First-principles data

ScRuSbO6 (P42nm) by r2SCAN => average vibrational frequency of the scandium atoms 280 cm-1, average vibrational frequency of the ruthenium atoms 259 cm-1, average vibrational frequency of the antimony atoms 230 cm-1, average vibrational frequency of the oxygen atoms 463 cm-1
monoclinic BiSrBa<sub>2</sub>O<sub>6</sub> (P2<sub>1</sub>/c) by r2SCAN => average vibrational frequency of the barium atoms 85 cm-1, average vibrational frequency of the strontium atoms 147 cm-1, average vibrational frequency of the bismuth atoms 120 cm-1, average vibrational frequency of the oxygen atoms 308 cm-1
triclinic DyCoSn<sub>2</sub> (P-1, #2) by r2SCAN => average vibrational frequency of the dysprosium atoms 84 cm-1, average vibrational frequency of the cobalt atoms 177 cm-1, average vibrational frequency of the tin atoms 125 cm-1
tetragonal BeCu<sub>2</sub>GeSe<sub>4</sub> (I-42m) by r2SCAN => centroid of the phonon DOS 189 cm-1, Debye temperature θ<sub>D</sub> from the average phonon frequency 362 K, widest gap in the phonon density of states 148 cm-1, zero-point vibrational energy (ZPVE) 35.1 meV per atom, specific isochoric heat capacity c<sub>v</sub> at T = 298 K 0.349 J/(g K)